Simulation summary

C8H20Br4N2Pb (P2_1/c, no. 14)
functional: r2SCAN shifted to the HSE06 gap with spin–orbit coupling
long-wavelength refractive index: 1.87
optical permittivity ε_opt: 3.51
589 nm refractive index: 2.00
long-wavelength birefringence: 0.063
birefringence value (Δn) at λ = 589 nm: 0.148
direct absorption onset at α = 1 μm⁻¹: 2.32 eV

Ni9PdSb2 (P4/mmm)
functional: r²SCAN
NN Ni–Ni separation: 2.55 angstrom
minimum nickel–palladium bond distance d_min: 2.55 angstrom
minimum nickel–antimony bond distance d_min: 2.58 angstrom

Ba2SnBiP (P2_1/m, no. 11)
functional: r2SCAN+rVV10
average partial charge on barium by Bader partitioning: 1.31 e
average partial charge on tin by Bader partitioning: -0.08 e
average partial charge on bismuth by Bader partitioning: -0.99 e
average partial charge on phosphorus by Bader partitioning: -1.56 e

Ti3NbMn (C2/m, no. 12)
functional: r²SCAN
Drude plasma energy ħΩ_p: 3.08 eV
Fermi velocity v_F (rms): 2.40 ×10⁵ m/s
product of resistivity and mean free path: 13.7 ×10⁻¹⁶ Ω m²
lowest plasma frequency ω_p: 2.08 eV
largest principal value of ω_p: 4.27 eV
ρ × λ (best axis): 7.65 ×10⁻¹⁶ Ω m²

Sc6OsO12 (R-3, no. 148)
functional: r²SCAN
minimum osmium–oxygen bond distance d_min: 1.92 angstrom
minimum scandium–oxygen bond distance d_min: 2.03 angstrom

C20H12N2O8 (P-1, no. 2)
functional: r2SCAN+rVV10
Bader volume averaged over C sites: 9.2 Å^3
Bader volume averaged over H sites: 4.1 Å^3
Bader volume averaged over O sites: 17.9 Å^3
Bader volume averaged over N sites: 13.4 Å^3

La2Y3Ga4 (P2_1/c, no. 14)
functional: r²SCAN
atomic volume: 26.8 Å3/atom

KNaGeO3 (Pna21)
functional: r²SCAN
electron effective mass m*: 0.45 mₑ

Hf6MnFe5 (Immm)
functional: r²SCAN
occupation n_5d per Hf atom: 3.1
Hf 5d-band center vs. E_F (occupied states): -2.33 eV
occupation n_3d per Mn atom: 6.0
Mn 3d-band center vs. E_F (occupied states): -1.09 eV
occupation n_3d per Fe atom: 7.0
Fe 3d-band center vs. E_F (occupied states): -1.59 eV

Ca3Ag2Ge3 (Cmcm)
functional: r²SCAN
Bader volume averaged over Ca sites: 14.6 Å^3
Bader volume averaged over Ag sites: 24.9 Å^3
Bader volume averaged over Ge sites: 28.7 Å^3

Hf4SnPN2 (P-6m2, no. 187)
functional: r²SCAN
occupation n_5d per Hf atom: 2.8
Hf 5d-band center vs. E_F (occupied states): -3.68 eV
occupation n_5s per Sn atom: 1.4
Sn 5s-band center vs. E_F (occupied states): -8.23 eV
occupation n_5p per Sn atom: 2.8
Sn 5p-band center vs. E_F (occupied states): -3.75 eV

C12H16O3S (P21)
functional: r2SCAN+rVV10
density of states effective mass for electrons: 13 mₑ
N_C (300 K): 1.1e+21 per cm³
energy separation between the two lowest conduction bands: 0.00 eV
density-of-states mass m_d* for holes: 23 mₑ
N_v at 300 K: 2.7e+21 per cm³
energy separation ΔE to the next valence band: 0.00 eV